Calculated properties

crystal; symmetry; case; theory; remark; result
a-Al2O3/a-In3GaZn2O8 stack; -; "Al atom (bonded to 4 O at 1.80 to 2.18 Å and 1 S at 2.33 Å; bonded to the added S; 1.5 Å into the amorphous Al2O3 from the interface) at an O vacancy with added S (charge 0; 0.4 Å into the amorphous Al2O3 from the interface) in a stack"; PBEsol ΔSCF on HSE06 geometries; "atoms' shifts narrowly missed their lab check; one small model of the interface; includes a wider rearrangement of the stack; the frozen core made Al's shifts 12% off in test molecules"; "ΔE_B(Al 2p) relative to the same atom in the defect-free system -0.10 eV; Al 2p ΔBE, initial-state part (with defect minus without, same atom) 0.18 eV; final-state contribution to the Al 2p core-level shift relative to the same atom without the defect -0.28 eV"
α-Al2O3; R-3c; Cl on O's site next to La on Al's site, charge +1, atom: Al with 5 O at 1.78 to 2.01 Å and 1 Cl at 2.14 Å, 2.1 Å from the defect; r2SCAN ΔSCF; such values missed their lab check, which had only other elements; "Al 2p core-level binding energy shift from the defect-free crystal 0.37 eV; Al 2p BE shift due to initial-state effects, relative to the perfect lattice 0.49 eV; final-state term of the Al 2p CLS (referenced to the defect-free bulk) -0.12 eV"